[r²SCAN-D4//ωB97X-D3(BJ)] dissociative electron ionisation of an isolated ZrCl2(NH2) molecule giving neutral ZrCl(NH2), Cl⁺ and 2 outgoing electrons (remark: not checked against measurements; a ground state's spin is unsure): 0 K thermochemical threshold energy = 18.46 eV
[r²SCAN ΔSCF on r²SCAN+rVV10 geometries] AlN(0001), with three F for every four top Al atoms, surface Al atom (bonded to F and 3 N; 1.8 Å below the surface's top heavy atom; one of 6 alike) (remark: its lab check passed, but had no case like this; the slab has an unscreened polarization field; its calibration, in a metal, may not carry over): Al 2p3/2 core ionization energy (vacuum-level reference, calibrated using one measured peak) = 80.69 eV
[PBE0-D3(BJ)] gaseous ScBr3: permanent dipole moment = 0.02 D, highest occupied molecular orbital eigenvalue, ε_HOMO = -8.53 eV, theoretical E_LUMO − E_HOMO = 5.31 eV, zero-point correction = 7.0 kJ mol⁻¹, S°(298 K) = 358 J/(mol K), harmonic vibrational frequency of the most intense IR band = 387 cm⁻¹
[ωB97X-D3(BJ)] post-reaction complex of the silylation Rh(CH2CHCH2)3 + SiH2Cl2 → Rh(CH2CHCH2)2(SiHCl2) + CH3CHCH2 in the gas phase, singlet spin state: entropy relative to the separated reactants at 298 K and 1 bar = -174.1 J/(mol K), bond length d_C–Si of the additional bond between the two reacting species = 2.75 angstrom, Mayer bond order of the additional C–Si bond between the two reactants = 0.14, Hirshfeld charge of the first reactant fragment = 0.19 e
[r²SCAN+rVV10] hydrogenated amorphous silicon carbon nitride (SiCN:H) with 21 at.% H (model composition Si46N32C26H28), reaction Si-C + NH3 → Si-NH2 + H-C of one molecule with one Si-C bond, at one 1.91 Å bond picked as typical, with the attacked Si bonded to 2 N and 2 C, and the leaving C to 4 Si at angles of 98°, 118° and 137° to the bond, at the transition state (remark: the glass is a bond-switching model): net atomic charge on the attacked Si (Bader) = 2.84 e, Bader effective charge of the departing C atom = -2.43 e, Bader charge on the N atom of the molecule = -1.52 e, net Bader charge on the transferring H = 0.30 e
[PBE0-D3(BJ)//ωB97X-D3(BJ)] the gas-phase dissociative electron attachment e⁻ + Ir(hfac)(cod) → Ir(hfac)⁻ + cod, cod: 1,5-cyclooctadiene, hfac: hexafluoroacetylacetonato (remark: not checked against measurements): 0 K thermochemical threshold energy = 3.45 eV
[r²SCAN with semicore states] a-InGaZnO (In:Ga:Zn = 5:1:3), In atom (bonded to 5 O at 2.08 to 2.24 Å) (the higher in coupling of 2 such), defect-free, melt-quenched sample 2 (remark: such values missed their lab check, which had only other elements; a learned potential made the glass): ¹¹⁵In quadrupole coupling C_Q (eQV_zz/h) = -209 MHz
[r²SCAN with a full core hole] low-density amorphous structure of InGaZnO4 at 5.53 grams per cubic centimetre, O atom (of a hydroxyl; neighbours Ga at 1.95 Å (which has 4 O), Ga at 2.17 Å (5 O), Zn at 2.20 Å (5 O); H at 0.976 Å; 0.98 Å from the defect) at interstitial H (charge +1; as a hydroxyl; nearest metals Ga at 2.4 Å, Ga at 2.6 Å, Zn at 2.6 Å, Zn at 2.9 Å and Ga at 3.0 Å) (remark: such values missed their lab check; a learned potential made the glass): change in oxygen K-edge X-ray absorption onset energy from that of the same atom without the defect = 1.53 eV, shift of the intensity-weighted mean energy of the O K-edge absorption vs. the same atom with the defect absent = 0.58 eV
[hybrid DFT (HSE06)] amorphous Al2O3 capped with amorphous HfO2, Hf atom (bonded to 6 O at 1.91 to 2.27 Å; 2.2 Å into the amorphous HfO2 from the interface) in a stack (remark: one small model of the interface): ground-state Hf partial charge from intrinsic atomic orbitals = 1.58 e
[rev-vdW-DF2] CHCCHCHC(ads) → CCHCHC(ads) + CH(ads) on Rh(111): length of the breaking C-C bond at the TS = 2.35 angstrom, magnitude of the imaginary frequency at the transition state in the rigid-slab approximation = 126 cm⁻¹, net adsorbate charge at the transition state from Bader analysis = -0.71 e, zero-point energy correction to the forward activation energy = -0.06 eV
[HISS] interstitial H in amorphous In-Zn-O with an In/Zn atomic ratio of 1/2, averaged over sites (remark: a learned potential made the glass; not checked against measurements; some of its traps are shallow in r2SCAN, and may ionise in a larger cell): (1+/1-) level's depth below the conduction band minimum = -0.64 eV, trap depth below E_C of the (+1/-1) level, after any downhill migration hop in each charge state = -0.64 eV, conduction band minimum minus the (+1/-1) transition level (hydride centers only at charge -1) = -0.77 eV
[DFT (r2SCAN)] a-InGaZnO (In:Ga:Zn = 2:1:1), O atom (bonded to 1 In and 3 Zn; 3.12 Å from the defect) (the lower in coupling of 2 such) at interstitial H (charge -1; as H on metal; nearest metals Zn at 1.6 Å, In at 2.1 Å, Ga at 2.7 Å, Zn at 2.8 Å and In at 3.2 Å) (remark: such values missed their lab check; a learned potential made the glass; usually not the lowest form at this charge): C_Q(¹⁷O) = -2.61 MHz, η_Q = 0.55